Relaxed structures from a DFT study of an SnS-type monolayer of SnSe; at +4% strain along the zigzag axis with the other axis held

They can include metastable forms, forms that only their symmetry keeps from distorting, and reference structures, such as a clean host or a free molecule. Many lattices were held, and may come from another functional.

A free-standing sheet (2 Se and 2 Sn atoms), relaxed in r2SCAN+rVV10:
4
Lattice="4.4813 0 0 0 4.3428 0 0 0 17" pbc="T T F"
Se 1.191 0 6.819
Sn 2.665 2.171 7.732
Sn 4.463 0 9.268
Se 1.456 2.171 10.181

A free-standing sheet (2 Se and 2 Sn atoms), relaxed in r2SCAN:
4
Lattice="4.6086 0 0 0 4.3243 0 0 0 17" pbc="T T F"
Se 1.253 0 6.822
Sn 2.725 2.162 7.764
Sn 4.606 0 9.236
Se 1.47 2.162 10.178

A free-standing sheet (2 Se and 2 Sn atoms), relaxed in PBEsol:
4
Lattice="4.2364 0 0 0 4.4067 0 0 0 17" pbc="T T F"
Se 1.043 0 6.831
Sn 2.546 2.203 7.637
Sn 4.193 0 9.363
Se 1.46 2.203 10.169

A free-standing sheet (2 Se and 2 Sn atoms), relaxed in LDA:
4
Lattice="4.1974 0 0 0 4.3661 0 0 0 17" pbc="T T F"
Se 1.009 0 6.862
Sn 2.539 2.183 7.612
Sn 4.138 0 9.388
Se 1.471 2.183 10.138
